Simulation summary

| formula | space group | case | theory | remark | formation energy relative to that of O's most stable site (extreme Pt-rich limit, where a native defect costs no energy) [eV] | formation energy relative to that of O's most stable site (extreme Si-rich limit, where a native defect costs no energy) [eV] | formation energy relative to that of O's most stable site (chemical potentials midway between their two extremes) [eV] |
|---|---|---|---|---|---|---|---|
| PtSi | Pnma | O_i center | RPBE | not checked against measurements; the crystal distorts easily, so it may depend on the cell; may depend on the cell's size | 1.58 | 2.16 | 1.87 |